DFT results

Compound; Symmetry; Case; Method; Result
molybdenum ditelluride; -; isolated sheet, ε_biax = +0.5% in plane; PBE; electron affinity 3.88 eV
Co1 Si1 Ti2; F-43m, No. 216; -; PBE; net magnetic moment 0.75 μB/atom